1. Hf$_{2}$Ta$_{2}$NbC$_{5}$ (I4/mmm, No. 139), V$_{Ta}$ (q = 0) defect, 50-atom cell: PBEsol density of electronic states g(E) within roughly 0.4 eV on either side of the Fermi level 0.246 states/eV per atom
2. Ta$_{4}$V$_{2}$C$_{3}$ (P3m1, No. 156), v$_{V}$ (q = 0) defect (site 1 of 2), 36-atom cell: r2SCAN average outward displacement of the defect's nearest neighbors 0.073 Å, largest displacement magnitude among host-lattice atoms 0.101 Å